Formula  Space group  Functional  R2SCAN gap with the coupling [eV]
CeK2S3  C2/m, monoclinic  r²SCAN + SOC  1.43
Mg2K3F7  I4/mmm, tetragonal  r²SCAN + SOC  7.68
CH8N3O3P  P21, monoclinic  r²SCAN + SOC  6.23
C5H6O4Zn  P2/c, monoclinic  r²SCAN + SOC  5.35